Simulation summary

gaseous CuHCl (name: chlorohydridocopper) was studied in ωB97M-V//ωB97X-D3(BJ), where its Cu 3d character of the added electron's orbital in the geometry-optimised anion equals 57 %, its Cu 4s character of the added electron's orbital in the geometry-optimised anion equals 29 %, its H 1s character of the added electron's orbital in the geometry-optimised anion equals 12 % and its root-mean-square orbital radius r<sub>rms</sub> of the excess electron (relaxed anion) equals 1.3 Å.
Within ωB97M-V//ωB97X-D3(BJ), gaseous CuMe2 (name: dimethylcopper) is found to have a Cu 3d character of the added electron's orbital in the geometry-optimised anion of 61 %, a Cu 4s character of the added electron's orbital in the geometry-optimised anion of 25 %, a C 2p character of the added electron's orbital in the geometry-optimised anion of 13 % and a root-mean-square orbital radius r<sub>rms</sub> of the excess electron (relaxed anion) of 1.3 Å.